[PBEsol] AgCu6In in P-6m2 (remark: without LO-TO splitting): highest zone-center phonon = 227 cm⁻¹
[r2SCAN] ordered MgScMo0.5W0.5O4 in C2/m, at 10 GPa (remark: not the ground state; without LO-TO splitting): highest zone-center phonon = 709 cm⁻¹